Calculated properties

formula; case; method; remark; result
V_O with added N near the a-Al2O3/a-InGaZnO4 interface; 6.6 Å into the amorphous InGaZnO4 from interface 2; HSE06; "one site in one model; a lower structure may be missing; includes a wider rearrangement of the stack; an unsure charge correction; its depth differs with its charge; not checked against measurements"; dissociation energy for release of a free N atom, defect charge q = +2 in both initial and final states 1.82 eV
V_O with added N near the a-HfO2/a-In2O3 interface; 2.0 Å into the amorphous HfO2 from interface 1; HSE06; "one site in one model; a lower state of another sort isn't counted; a lower structure may be missing; includes a wider rearrangement of the stack; not checked against measurements"; "dissociation energy for release of a free N atom, defect charge q = +2 in both initial and final states 2.78 eV; energy required to remove the N atom to a free atom, with the Fermi level at the CBM of amorphous In2O3 2.82 eV"
V_O with added N near the a-SiO2/a-InGaZnO4 interface; 6.3 Å into the amorphous InGaZnO4 from interface 2; HISS; "one site in one model; not checked against measurements"; dissociation energy for release of a free N atom, defect charge q = 0 in both initial and final states 3.90 eV
oxygen vacancy with an added nitrogen atom near the interface of monoclinic HfO2(001) deposited on amorphous SiO2; 5.9 Å into the monoclinic HfO2 from interface 1; HISS; "one site in one model; a nearby site is lower; a lower state of another sort isn't counted; not checked against measurements"; binding energy (positive if bound) relative to a free N atom (Fermi level at the VBM of monoclinic HfO2) 5.63 eV
N added to a regular Si-Si bond near the interface of SiO2 on Si-strained Si0.75Ge0.25(001); 1.6 Å into the Si0.75Ge0.25 from interface 1; HISS; "one site in one model; its rebonding leaves an atom further out short of a bond; not checked against measurements"; "dissociation energy for release of a free N atom, defect charge q = 0 in both initial and final states 5.83 eV; binding energy with respect to free atomic nitrogen for a Fermi level at the Si0.75Ge0.25 conduction-band edge (positive means favourable) 6.32 eV"
an O vacancy with added N near the interface of amorphous HfO2 on amorphous InGaZn4O7; 0.9 Å into the amorphous InGaZn4O7 from interface 2; HISS; "one site in one model; a nearby site is lower; a lower state of another sort isn't counted; a lower structure may be missing; includes a wider rearrangement of the stack; not checked against measurements"; E_bind of N (isolated-atom reference, positive = stable against loss of the atom), EF at the amorphous InGaZn4O7 VBM 12.17 eV
V_O–N complex near the a-Al2O3/β-Ga2O3(-201) interface; 1.1 Å into the amorphous Al2O3 from interface 1; r2SCAN; "one site in one model; a lower structure may be missing; not checked against measurements"; "dissociation energy for release of a free N atom, defect charge q = +2 in both initial and final states 3.24 eV; binding energy (positive if bound) relative to a free N atom (Fermi level at mid-gap of β-Ga2O3) 4.41 eV"
V_O–N complex near the a-SiO2/β-Ga2O3(-201) interface; 1.0 Å into the β-Ga2O3 from interface 1; r2SCAN; "one site in one model; not checked against measurements"; "dissociation energy for release of a free N atom, defect charge q = 0 in both initial and final states 6.06 eV; binding energy (positive if bound) relative to a free N atom (Fermi level at mid-gap of β-Ga2O3) 4.14 eV; binding energy (positive if bound) relative to a free N atom (Fermi level at the CBM of β-Ga2O3) 8.20 eV"